First-principles data

[r2SCAN meta-GGA] HoNi4In6 (I-42m), (310) facet, no spin: γ_surf = 1.3 J m-2
[r2SCAN meta-GGA] Zn3As2O6 (Pbam): energy of the self-trapped hole level above the valence band maximum = 1.73 eV, self-trapping energy of the hole polaron = 0.58 eV
[HSE06 hybrid DFT] La36CrMo5O72 (P-1): calculated fundamental gap including spin–orbit effects = 2.19 eV
[r2SCAN meta-GGA] La3Mg7In4 (C2/m): compression modulus = 47 GPa
[RPBE] Nb3GaC (Cmcm), (130) facet: O adsorption energy (RPBE) = -1.98 eV
[derived from HSE06, and from the study of self-trapping (r2SCAN+rVV10, with the carrier's self-interaction removed), with any spin-orbit correction] C6H7NBrCl (Pca21): calculated band gap (including any spin-orbit correction) minus the self-trapped hole level depth = 3.64 eV
[band alignment in G0W0 (on r2SCAN's bands)] BaSb2B2O7 (R32), (0001) facet: G₀W₀ ionisation potential (IP) = 7.54 eV, depth of the G0W0 quasiparticle conduction band edge below the vacuum level = 3.08 eV, G₀W₀ band-edge margin for HER at pH 7 = 0.94 eV, OER overpotential χ(O₂) supplied by the G₀W₀ valence band edge at pH 7 = 2.28 eV, lower of the G0W0 driving forces for HER and OER on the most stable facet at pH 7 = 0.94 eV
[r2SCAN meta-GGA] MnIr3Al4 (Pmmm): volume per atom = 13 Å3/atom